| formula | system | theory | remark | binding energy (positive if bound) relative to 2 separate atoms of interstitial H 6.9 Å into the amorphous InGaZn4O7 (Fermi level at the CBM of amorphous InGaZn4O7) [eV] |
|---|---|---|---|---|
| V_O–2H complex near the interface of a-Al<sub>2</sub>O<sub>3</sub> on a-InGaZn<sub>4</sub>O<sub>7</sub> | 6.4 Å into the amorphous InGaZn4O7 from interface 1 | DFT-r2SCAN | one site in one model; the passivant doesn't stay bonded at the defect; a nearby site is lower; a lower state of another sort isn't counted; includes a wider rearrangement of the stack; not checked against measurements | -0.25 |